Calculated properties

Within optB88-vdW, YCuOS (R-3m) (remark: doubtful: it includes the strain energy of another functional's geometry) is found to have an enthalpy of formation of -2.28 eV atom⁻¹.